Calculated properties

When Rh2IrS6 (C2/m, monoclinic) is calculated with r²SCAN, the DOS at EF with SOC is 0.25 per eV per atom and the spin-orbit-corrected cohesive energy E_coh is 4.34 eV per atom.
We ran r²SCAN on Y2WIr3 (P63/mmc) and found that its DOS at EF with SOC is 0.75 per eV per atom and its spin-orbit-corrected cohesive energy E_coh is 6.57 eV per atom.
We ran r²SCAN on Th2CoB10 (Pbam, orthorhombic) and found that its DOS at EF with SOC is 0.18 per eV per atom.
When Ru3Pt2 (C2/m, monoclinic) is calculated with r²SCAN, the DOS at EF with SOC is 1.06 per eV per atom and the spin-orbit-corrected cohesive energy E_coh is 5.69 eV per atom.
We ran r²SCAN on SrMg2Sn2 (P21/m, monoclinic) and found that its DOS at EF with SOC is 0.12 per eV per atom.
When Cr2TeSe2 (Immm, orthorhombic) is calculated with r²SCAN, the DOS at EF with SOC is 0.32 per eV per atom.
When Au4BiSb3 (Pm-3m, cubic) is calculated with r²SCAN, the DOS at EF with SOC is 0.50 per eV per atom.
We ran r²SCAN on Sc2Ir3Zn (P-3m1) and found that its DOS at EF with SOC is 0.28 per eV per atom and its spin-orbit-corrected cohesive energy E_coh is 5.60 eV per atom.
We ran r²SCAN on Hf2NiRh (P21/m, monoclinic) and found that its DOS at EF with SOC is 0.60 per eV per atom and its spin-orbit-corrected cohesive energy E_coh is 6.17 eV per atom.
When CrNi9Sn2 (P4/mmm, tetragonal) is calculated with r²SCAN, the DOS at EF with SOC is 0.68 per eV per atom.
When Sc2RuAu (Fm-3m, cubic) is calculated with r²SCAN, the DOS at EF with SOC is 0.60 per eV per atom.
When Ra5Al5Pb (P-6m2, hexagonal) is calculated with r²SCAN, the DOS at EF with SOC is 0.38 per eV per atom.
When Li2YbTaF8 (I-4, tetragonal) is calculated with r²SCAN, the DOS at EF with SOC is 0.71 per eV per atom.
We ran r²SCAN on La3PdAu2 (Cmmm, orthorhombic) and found that its DOS at EF with SOC is 0.79 per eV per atom.
When Y6Au2Se3S (C2/m, monoclinic) is calculated with r²SCAN, the DOS at EF with SOC is 0.47 per eV per atom.
When Sr3Au4Sb2 (C2/m, monoclinic) is calculated with r²SCAN+rVV10, the DOS at EF with SOC is 0.24 per eV per atom.
We ran r²SCAN on CaIrPtGe2 (P4/nmm, tetragonal) and found that its DOS at EF with SOC is 0.37 per eV per atom.
We ran r²SCAN on Ta2V3Ga (R-3m, rhombohedral) and found that its DOS at EF with SOC is 1.01 per eV per atom.
We ran r²SCAN on SrPd4SnP2 (P4/mmm, tetragonal) and found that its DOS at EF with SOC is 0.40 per eV per atom.
When PdPtAg4 (Pmmm, orthorhombic) is calculated with r²SCAN, the DOS at EF with SOC is 0.29 per eV per atom.
When Rh5Ir7 (C2/m, monoclinic) is calculated with r²SCAN, the DOS at EF with SOC is 1.06 per eV per atom and the spin-orbit-corrected cohesive energy E_coh is 5.92 eV per atom.
We ran r²SCAN on HfPdCuZn (F-43m, cubic) and found that its DOS at EF with SOC is 0.55 per eV per atom.
We ran r²SCAN on NbVPt14 (P4/mmm, tetragonal) and found that its DOS at EF with SOC is 0.97 per eV per atom and its spin-orbit-corrected cohesive energy E_coh is 5.52 eV per atom.
We ran r²SCAN on Mg14FeBi (P-6m2, hexagonal) and found that its DOS at EF with SOC is 0.41 per eV per atom.